ordered BeS0.5Se0.5 (space group P-4m2, tetragonal) was studied in HSE (remark: without LO-TO splitting), where its highest zone-center phonon equals 643 cm⁻¹. MgSr2TeO6 (space group C2/m, monoclinic) was studied in LDA, where its formation energy equals -2.7 eV per atom. ZnFe2MnN (space group P4/mmm, tetragonal) (+2% biaxial strain parallel to (110), zero out-of-plane strain) was studied in GGA-PBEsol, where its magnetic moment equals 0.8 μB per atom. Within r²SCAN, AuTa (space group P4/nmm, tetragonal) (+1.2% axial strain in the [100] direction) (remark: without LO-TO splitting) is found to have a highest zone-center phonon of 182 cm⁻¹.